Simulation summary

According to PET-OMat-S (machine-learned potential), trigonal Ir3Ni2PtCu3 (space group P31m) has a shear sound speed (polycrystalline) of 2.498 km/s and an elastic Debye temperature θ_D of 352.2 K.